First-principles data

formula, case, theory, remark, result
freestanding (110)-oriented tetragonal HfO₂ (P42/nmc) thin film with a thickness of 6 cation layers, "planes indexed using lattice constants 3.6, 3.6, 5.2 Å, after adsorption of 1 NH₃ on each face of the 26 Å² cell", one-shot HSE06 on r2SCAN+rVV10 orbitals and geometries, not checked against measurements; it may have no barrier to the lower form; sensitive to the arrangement of H; only metastable; the k-mesh can miss a band edge, "electron affinity (from the bulk band edge, mean of both faces) 1.11 eV"
rearranged form of bare β-Si3N4(0001), "one impact of a neutral 25 eV O atom, incident along the normal, on a line that passes 1.78 Å from N 0.8 Å below the top and 0.46 Å from Si 1.9 Å below the top, slab at 0 K, depths below the host's highest atom, negative above it", r2SCAN molecular dynamics, "one trajectory, not a mean", kinetic energy of the slab (at 24.7 fs) 10.69 eV; kinetic energy of the slab (at 32.2 fs) 8.99 eV; kinetic energy of the slab (at 48.3 fs) 5.43 eV; kinetic energy of the slab (at 71.8 fs) 7.16 eV; kinetic energy of the slab (at 122.4 fs) 8.85 eV; kinetic energy of the slab (at 185.6 fs) 7.83 eV
gaseous GaCp3, name: tris(cyclopentadienyl)gallium, binary-encounter-Bethe (BEB) theory on Hartree-Fock orbitals with an ωB97M-V threshold, this method missed its lab check, peak total electron-impact ionization cross section 35.6 Å²
reaction CH₃OH* + Cl* → CH₃O* + HCl* on Mo(110) precovered with 5.3 Cl per nm², 1.12 nm² surface supercell, optB88-vdW//rev-vdW-DF2, "the same calculation in rev-vdW-DF2 missed its lab check on clean surfaces' barriers; an adsorbed state may be short-lived; the layer rearranges into a higher form than its reference, and a lower one may exist", reverse activation barrier from the separately adsorbed products 0.20 eV
amorphous LaAlO3, "one N2 molecule, at one cell's bottleneck, in a ring of 2 Al, 2 La and 4 O atoms, centred 1.66 Å from the nearest atom of the undisturbed glass, closest contact N to O 2.46 Å", rev-vdW-DF2 on r2SCAN+rVV10 geometries, not checked against measurements; a learned potential made the glass; bonds of the glass change; a lower path may be missing, "barrier to permeation (highest point of the easiest path through the glass, relative to the free gas) 3.24 eV; barrier to diffusion (highest point of the easiest path through the glass, relative to the lowest site) 2.04 eV"
slab of Si(110) whose top-layer atoms are each capped with one H, "etch step (*Si)(*SiH)2Si(OCH3) + HCl(g) → (*Si)(*SiH)SiCl(OCH3) + *SiH2 (HCl breaking the Si-Si chain bond), 1.25 nm² supercell", transition-state theory on r2SCAN+rVV10, this method missed its lab check on barriers, "log10 of the rate of crossing the barrier in s⁻¹ (from the gas at 1 Torr, per free site, 25 °C) -19.2; log10 of the rate of crossing the barrier in s⁻¹ (from the gas at 1 Torr, per free site, 250 °C) -9.7; log10 of the rate of crossing the barrier in s⁻¹ (from the gas at 1 Torr, per free site, 600 °C) -4.5; log10 of the rate constant of crossing the barrier in s⁻¹ (from the adsorbed state, 25 °C) -13.0; log10 of the rate constant of crossing the barrier in s⁻¹ (from the adsorbed state, 250 °C) -2.0"
the reaction TiCp(NH)Cl3* → Ti(HCl)CpNCl2* on N/Ti-terminated TiN(100), -, RPBE//rev-vdW-DF2, this method puts whole depositions too far uphill, reaction energy (each species adsorbed separately) 2.28 eV
Cl-terminated Si₀.₅Ge₀.₅(100)-(2×1) surface with one Cl per dimer atom, "etch step H(g) → H (on the site's own Ge), with the surface's Ge-Si and Ge-Cl parted, and Si-Cl formed (the first reaction of H• near the Ge-Si back bond of (*Si)GeCl3; once the site has reacted with 2 Cl2), Ge site, starting bonds (Å): Cl 2.17, Cl 2.17, Cl 2.17, Si 2.52, cell 1.22 nm²", HSE06-D3(BJ)//r2SCAN+rVV10, not checked against measurements; includes the strain of a crowded layer; one random arrangement of the alloy, adsorption energy before reaction (negative if bound) -0.02 eV
amorphous Ga₂O₃, "Ga atom (neighbours O at 1.83, 1.87 and 1.87 Å; H at 1.69 Å; nearest metal Ga at 2.99 Å; 1.69 Å from the defect) at an O vacancy holding one H (charge +1; as H on metal; the missing O was bonded to 3 Ga; nearest metals Ga at 1.7 Å, Ga at 1.9 Å, Ga at 2.8 Å, Ga at 2.9 Å and Ga at 3.2 Å)", r2SCAN ΔSCF, "not checked against measurements; a learned potential made the glass; without the cell's charged background, about 0.2 eV higher per unit of positive charge", core-level Ga 2p binding-energy shift (relative to its element's mean in the defect-free film) 0.22 eV
Bi substituted at the Ti position in non-crystalline Ti₃₅Al₁₅N₅₀, "sample mean, one value per site", RPBE on r2SCAN geometries, not checked against measurements; a learned potential made the glass; some hops don't start from their lowest state; some hops differ from the host atom's; only 1 site gave a value; sites were chosen for an easy hop of the host's atom, binding energy to a neighbouring Ti vacancy (positive if they attract) 0.46 eV; activation energy of the vacancy hop relative to Ti's own (barrier difference less binding) -0.89 eV
abstraction reaction NH₂ + Sc(N(CH₃)₂)3 → Sc(CH₃NCH₂)(N(CH₃)₂)2 + NH₃ (gas phase), -, transition-state theory with Eckart tunneling on r2SCAN-D4//ωB97X-D3(BJ), "not checked against measurements; in ωB97M-V at 300 °C it's limited by collisions, so only an upper bound; overstated, as the saddle lies below the reactants", "log10 of the rate constant in cm³ molecule⁻¹ s⁻¹ (100 °C, high-pressure limit) -9.2; log10 of the rate constant in cm³ molecule⁻¹ s⁻¹ (200 °C, high-pressure limit) -9.2; log10 of the rate constant in cm³ molecule⁻¹ s⁻¹ (300 °C, high-pressure limit) -9.1; log10 of the rate constant in cm³ molecule⁻¹ s⁻¹ (400 °C, high-pressure limit) -9.1"
Pca2₁ HfO₂ with La on 6.25% and Nb on 6.25% of the cation sites, "ε_xx = ε_yy = -2% referred to the polar phase's (001) plane, this phase's own lowest-energy orientation, one SQS realization, Hf₂₈La₂Nb₂O₆₄", LDA, not checked against measurements, shortest edge of the pseudocubic cell 4.917 Å; middle edge of the pseudocubic cell 5.099 Å; longest edge of the pseudocubic cell 5.226 Å
alpha-cristobalite SiO₂ (101) surface carrying 4.9 × 10¹⁴ single silanols/cm², "band of the Si-O stretch of OH bonded to Si (mixed with the bend of OH bonded to Si; motion of the slab's own bonds; the lower in wavenumber of 2 such; one mode per cell) at the reacting site before the step Zr-O-H* + HfCl4 → Zr-O-HfCl3* + HCl (earlier: ZrCl4 binds at O-H and loses Cl as HCl, then H2O replaces the grafted group's Cl with OH, releasing HCl (three times)), 1.6 nm² supercell", PBEsol, such values missed their lab check in r2SCAN+rVV10, harmonic wavenumber 881 cm-1
bare Ni(111), "surface Ni atom (bonded to 9 Ni, and to Cl of the adsorbate; level with the adsorbate-free surface's top heavy atom; one of 3 alike) beside reacted MoO2Cl2 (split into ClMoO2 (on Ni) and Cl (on Ni)), coverage 1.20 per nm²", RPBE ΔSCF on r2SCAN+rVV10 geometries, "its lab check passed, but had no case like this; other products may be lower; about the mean of a spin-split line", core-level Ni 2p3/2 binding-energy shift (relative to the substrate's own line) -0.23 eV
"OH/H-terminated Ge(100)-(2×1), one of each per dimer, with all OH groups on the same side of the dimer row", "reaction O-H* + Sn(NMe2)4 → O-Sn(NMe2)3* + HNMe2 (first ligand exchange), surface cell area 1.28 nm²", rev-vdW-DF2//r2SCAN+rVV10, not checked against measurements, "adsorption energy before reaction (negative if bound) -1.03 eV; reaction energy (from the separated reactants to the separated products) -1.00 eV; reaction energy (from the separated reactants to the separated products, at the best site found) -1.11 eV; reaction energy (from the separated reactants to the adsorbed products, before desorption) -1.33 eV; desorption energy of the gaseous product 0.33 eV"
non-crystalline In-Ga oxide of metal composition In:Ga = 1:5, "Ga atom (bonded to 4 O at 1.78 to 1.91 Å), defect-free, melt-quenched sample 3", r2SCAN, such values missed their lab check; a learned potential made the glass, quadrupole coupling C_Q of ⁷¹Ga 20.9 MHz; field-gradient asymmetry η 0.55